Compound, Symmetry, Theory, Result
triclinic C14H16AuS6, P-1, r2SCAN+rVV10, unscreened plasma energy of the conduction electrons 1.01 eV; lowest principal unscreened plasma frequency 0.10 eV; lowest plasmon frequency 0.52 eV; onset of interband transitions 0.51 eV; width of the transparency window above the plasmon 0.00 eV; absorptance averaged over the solar spectrum in the opaque limit 84 %
orthorhombic Al2NiLu, Cmcm, r2SCAN meta-GGA, unscreened plasma energy of the conduction electrons 4.17 eV; lowest principal unscreened plasma frequency 3.26 eV; lowest plasmon frequency 15.64 eV; LSPR quality factor −ε′/ε″ (λ = 633 nm) 0.11; absorptance averaged over the solar spectrum in the opaque limit 42 %; T_lum (film thickness 10 nm) 23 %
orthorhombic Pd2RhLa2, Amm2, r2SCAN meta-GGA, unscreened plasma energy of the conduction electrons 3.74 eV; lowest principal unscreened plasma frequency 3.28 eV; lowest plasmon frequency 10.96 eV; absorptance averaged over the solar spectrum in the opaque limit 47 %; T_lum (film thickness 10 nm) 26 %; hyperbolic bandwidth 0.00 eV
orthorhombic In4IrCa, Pmma, r2SCAN meta-GGA, unscreened plasma energy of the conduction electrons 3.53 eV; lowest principal unscreened plasma frequency 3.00 eV; lowest plasmon frequency 12.60 eV; absorptance averaged over the solar spectrum in the opaque limit 43 %; T_lum (film thickness 10 nm) 13 %; hyperbolic bandwidth 0.00 eV
CaYAgGe, F-43m, r2SCAN meta-GGA, unscreened plasma energy of the conduction electrons 3.82 eV; lowest plasmon frequency 12.17 eV; absorptance averaged over the solar spectrum in the opaque limit 47 %; T_lum (film thickness 10 nm) 29 %; mean imaginary part of the interband dielectric function from 800 to 2500 nm 17
cubic Zr3MgN, Pm-3m, r2SCAN meta-GGA, unscreened plasma energy of the conduction electrons 3.72 eV; lowest plasmon frequency 13.16 eV; absorptance averaged over the solar spectrum in the opaque limit 46 %; T_lum (film thickness 10 nm) 24 %; mean imaginary part of the interband dielectric function from 800 to 2500 nm 27
monoclinic Zn3Ni2Sc2, C2/m, r2SCAN meta-GGA, unscreened plasma energy of the conduction electrons 4.23 eV; lowest principal unscreened plasma frequency 3.37 eV; lowest plasmon frequency 13.70 eV; LSPR quality factor −ε′/ε″ (λ = 633 nm) 0.20; absorptance averaged over the solar spectrum in the opaque limit 38 %; T_lum (film thickness 10 nm) 29 %
millerite (NiS), -, r2SCAN meta-GGA, unscreened plasma energy of the conduction electrons 3.02 eV; lowest principal unscreened plasma frequency 1.34 eV; lowest plasmon frequency 3.58 eV; width of the transparency window above the plasmon 0.00 eV; LSPR quality factor −ε′/ε″ (λ = 633 nm) 0.14; absorptance averaged over the solar spectrum in the opaque limit 43 %